Computed values

Within DFT (r2SCAN), an In atom (neighbours O at 2.04, 2.11, 2.18, 2.21 and 2.23 Å; nearest metal Zn at 3.03 Å; 4.99 Å from the defect) at an O vacancy (charge +1; the missing O was bonded to 3 In; nearest metals In at 2.1 Å, In at 2.2 Å, In at 2.3 Å, Zn at 2.9 Å and Ga at 3.4 Å) in a-InGaZnO4 obtained at a quenching rate of 3 K ps⁻¹ (remark: a learned potential made the glass; this form is never the stable one in HSE06) is found to have a s-channel spin population in the atom's projector augmented-wave sphere of 0.009 electrons, a p-orbital spin population in the atom's PAW sphere of 0.005 electrons and an on-site d spin population (PAW sphere) of 0.001 electrons. A Zn atom (neighbours O at 1.88, 1.97, 2.03 and 2.17 Å; H at 1.83 Å; nearest metal Zn at 2.84 Å; 1.83 Å from the defect) at interstitial H (charge 0; as H on metal; nearest metals Zn at 1.8 Å, Zn at 2.1 Å, Ga at 2.4 Å, Zn at 2.4 Å and Zn at 2.9 Å) in amorphous In-Ga-Zn oxide (In:Ga:Zn = 1:1:4) was studied in HSE06 on r2SCAN geometries (remark: a learned potential made the glass; this form is never the stable one in HSE06), where its s-channel spin population in the atom's projector augmented-wave sphere equals -0.007 electrons, its p-orbital spin population in the atom's PAW sphere equals 0.004 electrons and its on-site d spin population (PAW sphere) equals 0.051 electrons. Within HSE06 on r2SCAN geometries, a Ga atom (neighbours O at 1.89, 1.92, 1.94 and 2.03 Å; nearest metal Ga at 2.96 Å; 1.88 Å from the defect) with the most spin in its sphere at an O vacancy (charge +1; the missing O was bonded to 3 Ga; nearest metals Ga at 1.6 Å, Ga at 1.8 Å, Ga at 1.9 Å, Ga at 3.3 Å and Zn at 3.5 Å) in non-crystalline Ga-Zn oxide of metal composition Ga:Zn = 2:1 (remark: a learned potential made the glass; it may ionize in a larger cell; this form is never the stable one in HSE06) is found to have a s-channel spin population in the atom's projector augmented-wave sphere of 0.076 electrons, a p-orbital spin population in the atom's PAW sphere of 0.064 electrons and an on-site d spin population (PAW sphere) of 0.017 electrons. An O atom (neighbours Ga at 1.86 Å (which has 3 O), Ga at 1.96 Å (5 O), Ga at 2.05 Å (6 O), Ga at 2.19 Å (5 O); 2.83 Å from the defect) at an O vacancy (charge +1; the missing O was bonded to 3 Ga; nearest metals Ga at 1.8 Å, Ga at 2.0 Å, Ga at 2.3 Å, Ga at 3.2 Å and Ga at 3.7 Å) in non-crystalline Ga-Zn oxide of metal composition Ga:Zn = 5:1 was studied in LAK on r2SCAN geometries (remark: a learned potential made the glass; this form is never the stable one in HSE06), where its s-channel spin population in the atom's projector augmented-wave sphere equals 0.007 electrons and its p-orbital spin population in the atom's PAW sphere equals 0.049 electrons. A Ga atom (neighbours O at 1.85, 1.86, 1.87 and 1.96 Å; nearest metal Ga at 3.03 Å; 2.27 Å from the defect) at an O vacancy (charge +1; the missing O was bonded to 3 Ga; nearest metals Ga at 1.7 Å, Ga at 2.3 Å, Ga at 3.1 Å, Ga at 3.3 Å and Ga at 3.6 Å) in Ga2O3 (amorphous) was studied in HSE06 on r2SCAN geometries (remark: a learned potential made the glass; this form is never the stable one in HSE06), where its s-channel spin population in the atom's projector augmented-wave sphere equals 0.000 electrons, its p-orbital spin population in the atom's PAW sphere equals 0.003 electrons and its on-site d spin population (PAW sphere) equals 0.006 electrons. Within LAK on r2SCAN geometries, a Zn atom (neighbours O at 1.91, 1.98 and 2.00 Å; nearest metal Zn at 2.84 Å; 2.47 Å from the defect) at an O vacancy (charge +1; the missing O was bonded to 4 Zn; nearest metals Zn at 1.8 Å, Zn at 2.1 Å, Zn at 2.3 Å, Zn at 2.5 Å and Zn at 3.4 Å) in amorphous Ga-Zn oxide (Ga:Zn = 1:5) (remark: a learned potential made the glass; this form is never the stable one in HSE06) is found to have a s-channel spin population in the atom's projector augmented-wave sphere of 0.015 electrons, a p-orbital spin population in the atom's PAW sphere of 0.021 electrons and an on-site d spin population (PAW sphere) of 0.015 electrons. An In atom (neighbours O at 2.09, 2.11, 2.16, 2.20 and 2.25 Å; nearest metal In at 3.20 Å; 3.62 Å from the defect) at an O vacancy holding one H (charge 0; as H on metal; the missing O was bonded to 3 In; nearest metals In at 2.0 Å, In at 2.0 Å, In at 2.7 Å, In at 3.4 Å and In at 3.5 Å) in non-crystalline In-Zn oxide of metal composition In:Zn = 2:1 was studied in HSE06 on r2SCAN geometries (remark: a learned potential made the glass; it may ionize in a larger cell; this form is never the stable one in HSE06), where its s-channel spin population in the atom's projector augmented-wave sphere equals 0.002 electrons, its p-orbital spin population in the atom's PAW sphere equals 0.001 electrons and its on-site d spin population (PAW sphere) equals 0.001 electrons. An O atom (neighbours Ga at 1.86 Å (which has 3 O), Zn at 1.98 Å (4 O), Zn at 2.19 Å (4 O), In at 2.19 Å (5 O); 2.81 Å from the defect) at an O vacancy (charge +1; the missing O was bonded to 1 In, 1 Ga and 2 Zn; nearest metals Ga at 1.7 Å, Zn at 1.8 Å, Zn at 2.0 Å, In at 2.6 Å and Zn at 3.3 Å) in a-In–Ga–Zn–O with cation ratio In:Ga:Zn = 5:1:6 was studied in DFT (r2SCAN) (remark: a learned potential made the glass; this form is never the stable one in HSE06), where its s-channel spin population in the atom's projector augmented-wave sphere equals 0.003 electrons and its p-orbital spin population in the atom's PAW sphere equals 0.045 electrons. A Zn atom (neighbours O at 1.92, 1.97, 2.05 and 2.05 Å; H at 1.70 Å; nearest metal In at 2.91 Å; 1.7 Å from the defect) at interstitial H (charge 0; as H on metal; nearest metals Zn at 1.7 Å, Ga at 2.0 Å, Zn at 2.3 Å, Ga at 2.5 Å and Ga at 3.4 Å) in a-In–Ga–Zn–O with cation ratio In:Ga:Zn = 1:1:2 was studied in LAK on r2SCAN geometries (remark: a learned potential made the glass; the structure isn't a minimum in HSE06; this form is never the stable one in HSE06), where its s-channel spin population in the atom's projector augmented-wave sphere equals -0.011 electrons, its p-orbital spin population in the atom's PAW sphere equals -0.007 electrons and its on-site d spin population (PAW sphere) equals 0.088 electrons. An In atom (neighbours O at 2.08, 2.14, 2.14, 2.16 and 2.19 Å; nearest metal Zn at 3.17 Å; 5.1 Å from the defect) at an O vacancy (charge +1; the missing O was bonded to 1 In, 1 Ga and 2 Zn; nearest metals Ga at 1.9 Å, Zn at 2.0 Å, Zn at 2.3 Å, In at 2.8 Å and Ga at 3.5 Å) in a-In–Ga–Zn–O with cation ratio In:Ga:Zn = 1:3:6 was studied in HSE06 on r2SCAN geometries (remark: a learned potential made the glass; this form is never the stable one in HSE06), where its s-channel spin population in the atom's projector augmented-wave sphere equals 0.003 electrons, its p-orbital spin population in the atom's PAW sphere equals 0.002 electrons and its on-site d spin population (PAW sphere) equals 0.000 electrons. An O atom (neighbours Ga at 1.92 Å (which has 4 O), Ga at 1.92 Å (3 O), Zn at 2.00 Å (4 O), Zn at 2.03 Å (5 O); 2.89 Å from the defect) at an O vacancy (charge +1; the missing O was bonded to 1 In, 1 Ga and 1 Zn; nearest metals Zn at 1.7 Å, Ga at 1.9 Å, In at 2.6 Å, Ga at 3.0 Å and Ga at 3.0 Å) in amorphous In-Ga-Zn oxide (In:Ga:Zn = 1:3:2) was studied in LAK on r2SCAN geometries (remark: a learned potential made the glass; this form is never the stable one in HSE06), where its s-channel spin population in the atom's projector augmented-wave sphere equals 0.005 electrons and its p-orbital spin population in the atom's PAW sphere equals 0.050 electrons. Within HSE06 on r2SCAN geometries, an In atom (neighbours O at 2.04, 2.08, 2.10, 2.11 and 2.25 Å; nearest metal Zn at 3.11 Å; 5.04 Å from the defect) at an O vacancy (charge +1; the missing O was bonded to 1 In, 1 Ga and 1 Zn; nearest metals Ga at 1.9 Å, Zn at 2.4 Å, In at 2.5 Å, Zn at 2.9 Å and In at 3.5 Å) in a-In–Ga–Zn–O with cation ratio In:Ga:Zn = 4:2:3 (remark: a learned potential made the glass; it may ionize in a larger cell; this form is never the stable one in HSE06) is found to have a s-channel spin population in the atom's projector augmented-wave sphere of 0.005 electrons, a p-orbital spin population in the atom's PAW sphere of 0.002 electrons and an on-site d spin population (PAW sphere) of 0.001 electrons. Within LAK on r2SCAN geometries, an H atom (neighbours Zn at 1.76 Å (which has 5 O); nearest O at 2.26 and 2.46 Å) with the most spin in its sphere at interstitial H (charge 0; as H on metal; nearest metals Zn at 1.8 Å, Ga at 2.6 Å, Ga at 2.7 Å, Ga at 2.9 Å and Zn at 3.1 Å) in a-In–Ga–Zn–O with cation ratio In:Ga:Zn = 2:3:1 (remark: a learned potential made the glass; this form is never the stable one in HSE06) is found to have a s-channel spin population in the atom's projector augmented-wave sphere of 0.271 electrons. An In atom (neighbours O at 2.03, 2.13, 2.13 and 2.22 Å; nearest metal Ga at 2.93 Å; 2.25 Å from the defect) at an O vacancy (charge +1; the missing O was bonded to 2 In and 1 Ga; nearest metals Ga at 1.9 Å, In at 2.2 Å, In at 2.3 Å, Zn at 2.9 Å and In at 3.7 Å) in amorphous In-Ga-Zn oxide (In:Ga:Zn = 1:2:1) was studied in HSE06 on r2SCAN geometries (remark: a learned potential made the glass; this form is never the stable one in HSE06), where its s-channel spin population in the atom's projector augmented-wave sphere equals 0.018 electrons, its p-orbital spin population in the atom's PAW sphere equals 0.017 electrons and its on-site d spin population (PAW sphere) equals 0.006 electrons. Within HSE06 on r2SCAN geometries, an In atom (neighbours O at 2.04, 2.11, 2.14, 2.19 and 2.19 Å; nearest metal In at 3.11 Å; 2.82 Å from the defect) at interstitial H (charge 0; as H on metal; nearest metals Zn at 1.7 Å, In at 2.2 Å, In at 2.8 Å, In at 3.0 Å and Ga at 3.2 Å) in a-In–Ga–Zn–O with cation ratio In:Ga:Zn = 10:1:1 (remark: a learned potential made the glass; the structure isn't a minimum in HSE06; this form is never the stable one in HSE06) is found to have a s-channel spin population in the atom's projector augmented-wave sphere of -0.002 electrons, a p-orbital spin population in the atom's PAW sphere of -0.002 electrons and an on-site d spin population (PAW sphere) of 0.000 electrons. Within DFT (r2SCAN), an H atom (neighbours Zn at 1.64 Å (which has 3 O), Zn at 1.73 Å (3 O); nearest O at 2.65 and 2.77 Å) at an O vacancy holding one H (charge 0; as H on metal; the missing O was bonded to 1 In and 3 Zn; nearest metals Zn at 2.0 Å, Zn at 2.2 Å, Zn at 2.3 Å, In at 2.4 Å and Zn at 2.7 Å) in non-crystalline In-Zn oxide of metal composition In:Zn = 1:2 (remark: a learned potential made the glass; it may ionize in a larger cell; this form is never the stable one in HSE06) is found to have a s-channel spin population in the atom's projector augmented-wave sphere of 0.008 electrons. Within LAK on r2SCAN geometries, an In atom (neighbours O at 2.07, 2.09, 2.12 and 2.40 Å; nearest metal Ga at 2.92 Å; 2.31 Å from the defect) with the most spin in its sphere at an O vacancy holding one H (charge 0; as H on metal; the missing O was bonded to 3 In; nearest metals In at 2.0 Å, In at 2.3 Å, In at 2.5 Å, In at 3.0 Å and In at 3.5 Å) in a-In–Ga–Zn–O with cation ratio In:Ga:Zn = 3:2:1 (remark: a learned potential made the glass; it may ionize in a larger cell; this form is never the stable one in HSE06) is found to have a s-channel spin population in the atom's projector augmented-wave sphere of 0.086 electrons, a p-orbital spin population in the atom's PAW sphere of 0.061 electrons and an on-site d spin population (PAW sphere) of 0.007 electrons. An H atom (neighbours In at 2.12 Å (which has 6 O); nearest O at 1.87 and 2.76 Å) with the most spin in its sphere at interstitial H (charge 0; as H on metal; nearest metals In at 2.1 Å, Ga at 2.7 Å, In at 2.8 Å, In at 3.2 Å and Ga at 3.2 Å) in non-crystalline In-Ga oxide of metal composition In:Ga = 2:1 was studied in LAK on r2SCAN geometries (remark: a learned potential made the glass; the structure isn't a minimum in HSE06; this form is never the stable one in HSE06), where its s-channel spin population in the atom's projector augmented-wave sphere equals 0.259 electrons. Within DFT (r2SCAN), an O atom (neighbours In at 2.11 Å (which has 6 O), In at 2.13 Å (4 O), In at 2.26 Å (5 O); 2.68 Å from the defect) at an O vacancy (charge +1; the missing O was bonded to 3 In; nearest metals In at 2.1 Å, In at 2.1 Å, In at 2.1 Å, Ga at 3.5 Å and In at 3.8 Å) in a-In–Ga–Zn–O with cation ratio In:Ga:Zn = 3:1:1 (remark: a learned potential made the glass; this form is never the stable one in HSE06) is found to have a s-channel spin population in the atom's projector augmented-wave sphere of 0.008 electrons and a p-orbital spin population in the atom's PAW sphere of 0.072 electrons. Within DFT (r2SCAN), a Zn atom (neighbours O at 1.88, 1.94 and 2.04 Å; H at 1.68 Å; nearest metal Zn at 2.76 Å; 1.68 Å from the defect) at an O vacancy holding one H (charge 0; as H on metal; the missing O was bonded to 2 Ga and 1 Zn; nearest metals Ga at 1.6 Å, Ga at 2.0 Å, Zn at 2.2 Å, Ga at 3.3 Å and Ga at 3.5 Å) in amorphous Ga-Zn oxide (Ga:Zn = 1:1) (remark: a learned potential made the glass; it may ionize in a larger cell; this form is never the stable one in HSE06) is found to have a s-channel spin population in the atom's projector augmented-wave sphere of 0.013 electrons, a p-orbital spin population in the atom's PAW sphere of 0.018 electrons and an on-site d spin population (PAW sphere) of 0.006 electrons. A Ga atom (neighbours O at 1.84, 1.86 and 1.86 Å; nearest metal Ga at 2.90 Å; 1.81 Å from the defect) with the most spin in its sphere at an O vacancy (charge +1; the missing O was bonded to 1 In and 2 Ga; nearest metals Ga at 1.5 Å, Ga at 1.8 Å, In at 2.2 Å, Ga at 3.4 Å and In at 3.4 Å) in amorphous In-Ga-Zn oxide (In:Ga:Zn = 1:4:1) was studied in DFT (r2SCAN) (remark: a learned potential made the glass; this form is never the stable one in HSE06), where its s-channel spin population in the atom's projector augmented-wave sphere equals 0.049 electrons, its p-orbital spin population in the atom's PAW sphere equals 0.080 electrons and its on-site d spin population (PAW sphere) equals 0.017 electrons. Within HSE06 on r2SCAN geometries, an In atom (neighbours O at 2.07, 2.14, 2.18, 2.20, 2.32 and 2.52 Å; nearest metal Ga at 3.00 Å; 4.19 Å from the defect) at an O vacancy (charge +1; the missing O was bonded to 1 In and 3 Ga; nearest metals In at 2.0 Å, Ga at 2.1 Å, Ga at 2.2 Å, Ga at 2.4 Å and Ga at 3.1 Å) in amorphous In-Ga oxide (In:Ga = 1:2) (remark: a learned potential made the glass; this form is never the stable one in HSE06) is found to have a s-channel spin population in the atom's projector augmented-wave sphere of 0.003 electrons, a p-orbital spin population in the atom's PAW sphere of 0.002 electrons and an on-site d spin population (PAW sphere) of 0.001 electrons. A Zn atom (neighbours O at 1.87, 1.88 and 1.96 Å; nearest metal Ga at 2.96 Å; 2.08 Å from the defect) at an O vacancy (charge +1; the missing O was bonded to 2 In and 2 Zn; nearest metals In at 1.9 Å, Zn at 2.1 Å, In at 2.4 Å, Zn at 2.5 Å and Zn at 3.5 Å) in a-In–Ga–Zn–O with cation ratio In:Ga:Zn = 2:1:3 was studied in LAK on r2SCAN geometries (remark: a learned potential made the glass; this form is never the stable one in HSE06), where its s-channel spin population in the atom's projector augmented-wave sphere equals 0.005 electrons, its p-orbital spin population in the atom's PAW sphere equals 0.017 electrons and its on-site d spin population (PAW sphere) equals 0.020 electrons.